Calculations on lanthanum interstitial migration in AlN (q = +3) with HSE06 (remark: In r2SCAN a form with the displaced host atom further from the guest, or the host further rearranged, lies up to 1.0 eV below the lowest compact form; r2SCAN's value in the smaller cell, where this and the later corrections are taken, differs from the larger cell's by 0.29 eV; this method missed its lab check) yield a migration barrier in the (0 0 1) plane of 1.62 eV. Calculations on a nitrogen-on-sulfur substitution (N_S) in monoclinic PrHo3S6 in No. 11 (Wyckoff position 2e at (0.39, 0.25, 0.56)) with r2SCAN with HSE06 band edges (remark: further charges may be stable) yield a 0–0 transition energy for electron capture starting from charge state 0 of 1.58 eV, a relaxation energy for electron capture in charge state 0 of 0.69 eV, an average phonon energy for electron capture in charge state 0 of 26 meV, a Huang–Rhys factor (lower bound) for electron capture in the 0 charge state of 26.8, a classical electron capture barrier for charge state 0 of 0.29 eV and an emission maximum assuming radiative electron capture by a center of charge 0 of 0.89 eV.